Crystal  Symmetry  System  experimental value  Functional  Remark  Result
rock-salt ZnO  Fm-3m  -1.5% strain applied along the [111] axis  unstrained ZnO (P63mc): band gap 3.2 eV (300 K)  TASK  -  theoretical bandgap 2.4 eV
Ni2HgGa  P42/mmc  -  -  GGA-PBEsol  -  cell volume per atom 13 Å3/atom
Ba2RuNbO6  P4/mmm  P4/mmm site ordering, fraction of unlike pairs = 67%  -  HSE06  doubtful: a missing or small moment may come from starting with too little spin, or none  highest spin magnetic moment among all atomic sites 0.000 μ_B
NaCdPbSb  F-43m  -  -  MACE-MPA-0 (machine-learned potential)  -  E_f -0.1 eV per atom
MgCdGe2P3As  P1  -  -  MACE-MPA-0 (machine-learned potential)  -  G_Hill 22.24 GPa; Hill Young's modulus E_H 59.94 GPa; polycrystalline Poisson's ratio ν (Hill average) 0.347; longitudinal acoustic velocity (polycrystalline average) 4.884 km s⁻¹; isotropic aggregate V_S 2.361 km s⁻¹; θ_D from elastic constants 276.2 K
C32H34N2O2S2  P-1  -  -  PET-OMat-S+D3(BJ) (machine-learned potential)  without LO-TO splitting  highest Γ-point phonon frequency 3139 cm^-1
Mo5Ge3  I4/mcm  P = 4 GPa  -  r²SCAN  -  electronic density of states near the Fermi level (within about 0.4 eV) 0.621 states/eV per atom
Nb2TaSiGe5  C2  -2.4% biaxial strain in the (001) plane  -  r²SCAN  -  longest Nb–X distance (X = first-shell neighbor) 2.824 Å; strain along the (001) plane normal 0.856 %
ZrPtS4  P2/m  +2% biaxial strain parallel to (100), zero out-of-plane strain  -  r2SCAN+D3(BJ)  -  effective mass of electrons 0.47 m0
NaAg2AlBr6  Fm-3m  -  -  MS-B86bl  doubtful  directional harmonic mean hole mass ⟨1/m_h*⟩⁻¹ 1.415 m0
WNi8  I4/mmm  -  -  MACE-MPA-0 (machine-learned potential)  -  bulk modulus B_0 211 GPa
CaSn2O5  C2/c  -  -  PBEsol+D3  -  directional harmonic mean hole mass ⟨1/m_h*⟩⁻¹ 2.641 m0